Ag2 Au2 Ba1 Mg6 (Amm2) by PET-OMAD-S (machine-learned potential) => G_VRH 21.75 GPa, Hill-averaged Young's modulus 57.30 GPa, highest zone-center phonon frequency of the computed cell 260.7 cm^-1, mixing enthalpy with respect to P-6m2 BaMg6Ag4 and P-6m2 BaMg6Au4 -10.73 meV per atom, polycrystalline Poisson's ratio ν (Hill average) 0.317, longitudinal acoustic velocity (polycrystalline average) 3.620 km/s